Task: estimate the r2SCAN+SOC result for the (101) surface of Hf4NbZn5 in P4/mmm (13.0 Å film) (remark: doubtful: it includes the strain energy of another functional's geometry).
Answer: surface energy 2.08 J m⁻²

Task: estimate the r2SCAN+D3(BJ) result for K4InBr4Cl in #87.
Answer: average electron effective mass 0.73 mₑ

Q: What does r2SCAN give for the P_Ge defect (site 4 of 6) in Ge3C4 in #8 (1-in-18 replacement)?
A: The unit cell dimension a is 14.58 Å, the b is 2.719 Å, the unit-cell edge length c is 10.64 Å, the mean separation between the doped site and its nearest neighbour (NN) is 2.015 Å and the volumetric strain based on volume per atom is 0.051 %.

Q: What does N12 give for Na2AgCl3 in #12?
A: The VRH shear modulus G is 12.63 GPa, the VRH Young's modulus is 33.46 GPa, the VRH Poisson's ratio is 0.325, the longitudinal sound speed in the polycrystalline material is 3.824 km s⁻¹, the v_t (polycrystal) is 1.949 km s⁻¹ and the Debye temperature Θ_D from the average sound velocity is 233.2 K.

Q: What does r2SCAN give for the (100) surface of Ti2TaNbN4 in I4/mmm (8.6 Å film)?
A: The average distance from each atom to its closest neighbor is 2.110 Å, the film thickness measured between the outermost atomic centers is 6.991 Å and the shortest interatomic contact is 2.039 Å.

Task: estimate the r2SCAN result for CsRb2CrF6 in #225 (remark: doubtful: the cell and its end members may not have kept one structure).
Answer: mixing energy relative to Rb3CrF6 and Cs3CrF6 in the Fm-3m structure 50.39 meV per atom

Task: estimate the r2SCAN result for the (100) surface plane of FrRb4H5 in #71 (4.2-Å-thick slab).
Answer: ionization energy 3.34 eV

Q: What does r2SCAN give for the (010) surface plane of Y3Au2Ge4 in #12 (4.4-Å-thick slab)?
A: The average distance from each atom to its closest neighbor is 2.727 Å, the film thickness measured between the outermost atomic centers is 2.735 Å and the shortest interatomic contact is 2.557 Å.